DFT results

## ordered Mg₀.₆Zn₀.₄Te [I4̄m2, no. 119]
PBE0 results
calculated band gap Eg: 3.19 eV

## AlMnF₅ [Immm, no. 71]
HSE results
calculated band gap Eg: 5.82 eV